First-principles data

Calculations on a (11-20)-oriented surface of trigonal CoNiCu<sub>4</sub> (P3m1) (6.2 Å thin film) with r2SCAN (remark: doubtful: it includes the strain energy of another functional's geometry) yield a surface energy of 1.99 J/m2.
Calculations on a sheet of tetragonal Nb<sub>2</sub>Te (P4/nmm) (2-layer stack) with r²SCAN+D3(BJ) yield a cleavage energy of 0.67 J/m2.
With HSE06, we obtain for the (001) surface of BaAg2HfSe4 (I222) (12.7 Å film) a surface energy of 0.19 J/m2.
Calculations on the Ge<sub>Si</sub> defect in hexagonal pentaniobium trisilicide (P6<sub>3</sub>/mcm) (1-in-12 replacement) with PBEsol yield a substitution energy of 0.37 eV.
With N12, we obtain for a (010)-oriented surface of orthorhombic Y<sub>6</sub>Rh<sub>5</sub>Cu (Cmmm) (7.2 Å thin film) (remark: doubtful: it includes the strain energy of another functional's geometry) a surface energy of 1.45 J/m2.
Calculations on orthorhombic NbRh (Pmma) with r²SCAN+rVV10 yield a density of states within about 0.4 eV of the Fermi level of 0.861 states/eV per atom.
Calculations on a (100)-oriented surface of orthorhombic SrSnS<sub>2</sub> (Pmn2<sub>1</sub>) (10.4 Å thin film) with HSE06 (remark: doubtful: it includes the strain energy of another functional's geometry) yield a surface energy of 0.56 J/m2.
With HSE06, we obtain for rhombohedral Pd<sub>6</sub>AuIn<sub>8</sub> (R-3) a density of states within about 0.4 eV of the Fermi level of 0.303 states/eV per atom.